Simulation summary

orthorhombic Sn$_{4}$Si$_{3}$GeO$_{16}$ in Imm2, neutral missing oxygen atom (site 6 of 8), periodic cell with 24 atoms by PBE → calculated largest spacing between adjacent energy levels near the Fermi level 1.424 eV, calculated E$_{gap}$ (HOMO-LUMO) 1.424 eV
wurtzite ZnSe, copper dopant on a zinc site, 8.33% Cu-doped, under +2% (0001) epitaxial strain by PBEsol (remark: doubtful) → total spin magnetic moment of the cell 0.433 μ_B, maximum atom-resolved spin moment 0.120 μ_B